Calculated properties

According to HSE06, the Sc–C complex (Sc(Hf)–C(O)) in baddeleyite-type HfO2 (energetically preferred configuration in each charge state) (remark: the supercell may bias an open shell's anisotropy; not checked against measurements) has a lowest principal value of the force dipole tensor at defect charge q = +2, Fermi level at the top of the valence band (positive when it dilates the crystal) of -7.1 eV, an intermediate principal value of the elastic dipole tensor (positive = expansive) for charge state +2, Fermi level at the VBM of 0.6 eV and a largest elastic dipole eigenvalue at charge +2, Fermi energy at the valence-band maximum (positive if the lattice expands) of 3.8 eV.